## NaLuS₂ (sodium lutetium sulfide) in No. 12
DFT (PBEsol) results
elastic Debye temperature: 309.1 K